aqueous reduction [WOF3(OH)(H2O)] + H⁺ + e⁻ → [WOF3(H2O)2] / LC-ωPBE-D3(BJ)/SMD//B3LYP-D4 with no outer waters (remark: the same calculation in ωB97M-V/SMD missed its lab check; the method's mean absolute error on like measurements is 0.44 V) / E°_red (vs. SHE): -0.18 V
electrode reaction [WO2F3(H2O)]⁻ + H⁺ + e⁻ ⇄ [WOF3(OH)(H2O)]⁻ (aqueous) / ωB97M-V/SMD//B3LYP-D4 with 12 explicit outer waters (remark: the method's mean absolute error on like measurements is 0.19 V) / E°_red (vs. SHE): -0.32 V
0/−1 couple [Cu(C4H5NO4)(H2O)2]/[Cu(C4H5NO4)(H2O)]⁻ in water, with H2O released, ligand, in any protonation state: L-aspartate / ωB97M-V/SMD//B3LYP-D4 with 12 explicit outer waters (remark: the method's mean absolute error on like measurements is 0.19 V) / E°_red (vs. SHE): -0.09 V
aqueous one-electron couple [WOF5]⁻ + e⁻ ⇌ [WOF5]²⁻ / r2SCAN-D4/SMD//B3LYP-D4 with no outer waters and a literature proton hydration energy (remark: the same calculation in ωB97M-V/SMD missed its lab check; the method's mean absolute error on like measurements is 0.26 V) / E°_red (vs. SHE): -0.80 V
aqueous [TiCl4(H2O)2] + e⁻ = [TiCl4(H2O)2]⁻ / ωB97M-V/C-PCM//B3LYP-D4 with no outer waters and a literature proton hydration energy (remark: the same calculation in ωB97M-V/SMD missed its lab check) / E°_red (vs. SHE): 1.00 V
one-electron reduction of aqueous [WO2F4]²⁻ to [WO2F4]³⁻ / ωB97M-V/C-PCM//B3LYP-D4 with no outer waters and a literature proton hydration energy (remark: the same calculation in ωB97M-V/SMD missed its lab check) / E°_red (vs. SHE): -2.22 V
electrode reaction [GeF3(OH)2]⁻ + 2 H⁺ + 2 e⁻ = [GeF3]⁻ + 2 H2O in water / LC-ωPBE-D3(BJ)/SMD//B3LYP-D4 with no outer waters (remark: the same calculation in ωB97M-V/SMD missed its lab check; the method's mean absolute error on like measurements is 0.44 V) / E°_red (vs. SHE): -0.14 V
electrode reaction [Cu(C2H4NO2)(H2O)3]⁺ + e⁻ ⇄ [Cu(C2H4NO2)(H2O)] + 2H2O (aqueous), ligand, in any protonation state: acetohydroxamate / PBE0-D3(BJ)/SMD//B3LYP-D4 with no outer waters and a literature proton hydration energy (remark: the same calculation in ωB97M-V/SMD missed its lab check; the method's mean absolute error on like measurements is 0.38 V) / E°_red (vs. SHE): -0.01 V
aqueous reduction [VOF(OH)(H2O)3] + H⁺ + e⁻ → [VF(OH)2(H2O)3] / PBE0-D3(BJ)/SMD//B3LYP-D4 with 12 explicit outer waters (remark: the method's mean absolute error on like measurements is 0.19 V; a structure keeps a stray imaginary mode) / E°_red (vs. SHE): 0.57 V
half-reaction [GeCl2(OH)2(H2O)](aq) + 2 H⁺(aq) + 2 e⁻ ⇌ [GeCl2(H2O)](aq) + 2 H2O / r2SCAN-D4/SMD//B3LYP-D4 with 12 explicit outer waters (remark: the method's mean absolute error on like measurements is 0.30 V) / E°_red (vs. SHE): -0.16 V
the aqueous half-reaction [Ce(SO4)(H2O)7]²⁺ + e⁻ ⇌ [Ce(SO4)(H2O)7]⁺, ligand, in any protonation state: sulfate / r2SCAN-D4/SMD//B3LYP-D4 with 12 explicit outer waters (remark: the method's mean absolute error on like measurements is 0.30 V; Ce's f orbital was held fixed, which can move it by several kJ/mol) / E°_red (vs. SHE): 1.00 V
the aqueous half-reaction [TiOCl(H2O)4]⁺ + H⁺ + e⁻ ⇌ [TiCl(OH)(H2O)4]⁺ / ωB97M-V/SMD//B3LYP-D4 with no outer waters (remark: this method missed its lab check; the method's mean absolute error on like measurements is 0.49 V) / E°_red (vs. SHE): 0.32 V
the aqueous half-reaction [TeO2F2(OH)2]²⁻ + 2 H⁺ + 2 e⁻ ⇌ [TeO2F2]²⁻ + 2 H2O / r2SCAN-D4/SMD//B3LYP-D4 with no outer waters (remark: the same calculation in ωB97M-V/SMD missed its lab check; the method's mean absolute error on like measurements is 0.26 V) / E°_red (vs. SHE): 0.92 V
electrode reaction [WOCl2(OH)2(H2O)]⁻ + H⁺ + e⁻ ⇄ [WCl2(OH)3(H2O)]⁻ (aqueous) / PBE0-D3(BJ)/SMD//B3LYP-D4 with no outer waters (remark: the same calculation in ωB97M-V/SMD missed its lab check; the method's mean absolute error on like measurements is 0.38 V) / E°_red (vs. SHE): -0.69 V
the aqueous half-reaction [WOF3(OH)(H2O)]⁻ + H⁺ + e⁻ ⇌ [WF3(OH)2(H2O)]⁻ / ωB97M-V/SMD//B3LYP-D4 with 12 explicit outer waters (remark: the method's mean absolute error on like measurements is 0.19 V; a species may have a lower form) / E°_red (vs. SHE): -0.78 V
the aqueous half-reaction [Ni(NH3)6]³⁺ + e⁻ ⇌ [Ni(NH3)6]²⁺ / PBE0-D3(BJ)/SMD//B3LYP-D4 with 12 explicit outer waters (remark: the method's mean absolute error on like measurements is 0.19 V) / E°_red (vs. SHE): 1.44 V
one-electron reductive loss of 3 H2O from aqueous [Cu(NH2OH)3(H2O)3]²⁺ giving [Cu(NH2OH)3]⁺, ligand, in any protonation state: hydroxylamine / LC-ωPBE-D3(BJ)/SMD//B3LYP-D4 with no outer waters and a literature proton hydration energy (remark: the same calculation in ωB97M-V/SMD missed its lab check; the method's mean absolute error on like measurements is 0.44 V) / E°_red (vs. SHE): 0.69 V
aqueous half-reaction [TiOCl2(OH)2]²⁻ + H2O + H⁺ + e⁻ ⇌ [TiCl2(OH)3(H2O)]²⁻ / LC-ωPBE-D3(BJ)/SMD//B3LYP-D4 with no outer waters (remark: the same calculation in ωB97M-V/SMD missed its lab check; the method's mean absolute error on like measurements is 0.44 V) / E°_red (vs. SHE): -0.36 V
[TiF(OH)(H2O)4]²⁺(aq) + H⁺(aq) + e⁻ ⇌ [TiF(H2O)5]²⁺(aq) / PBE0-D3(BJ)/SMD//B3LYP-D4 with 12 explicit outer waters (remark: the method's mean absolute error on like measurements is 0.19 V; a structure keeps a stray imaginary mode) / E°_red (vs. SHE): 0.26 V
aqueous half-reaction [Ce(C2H6O7P2)(H2O)7]²⁺ + e⁻ ⇌ [Ce(C2H6O7P2)(H2O)6]⁺ + H2O, ligand, in any protonation state: 1-hydroxyethane-1,1-diphosphonate / PBE0-D3(BJ)/SMD//B3LYP-D4 with no outer waters and a literature proton hydration energy (remark: the same calculation in ωB97M-V/SMD missed its lab check; the method's mean absolute error on like measurements is 0.38 V) / E°_red (vs. SHE): 1.96 V
aqueous half-reaction [Ti(NH3)(H2O)6]⁴⁺ + e⁻ ⇌ [Ti(NH3)(H2O)5]³⁺ + H2O / ωB97M-V/SMD//B3LYP-D4 with 12 explicit outer waters (remark: the method's mean absolute error on like measurements is 0.19 V) / E°_red (vs. SHE): 1.20 V
reduction [SbOF4(OH)]²⁻ + 2 H⁺ + 2 e⁻ = [SbF4(OH)]²⁻ + H2O in aqueous solution / ωB97M-V/SMD//B3LYP-D4 with no outer waters (remark: this method missed its lab check; the method's mean absolute error on like measurements is 0.49 V) / E°_red (vs. SHE): 0.59 V
aqueous half-reaction [TeOF2(OH)3]⁻ + 2 H⁺ + 2 e⁻ ⇌ [TeF2(OH)3]⁻ + H2O / ωB97M-V/C-PCM//B3LYP-D4 with no outer waters (remark: the same calculation in ωB97M-V/SMD missed its lab check) / E°_red (vs. SHE): 1.06 V
electrode reaction [Sn(C2O4)(OH)3(H2O)]⁻ + 2 H⁺ + 2 e⁻ = [Sn(C2O4)(OH)]⁻ + 3 H2O in water, ligand, in any protonation state: oxalate / PBE0-D3(BJ)/SMD//B3LYP-D4 with no outer waters (remark: the same calculation in ωB97M-V/SMD missed its lab check; the method's mean absolute error on like measurements is 0.38 V) / E°_red (vs. SHE): 0.37 V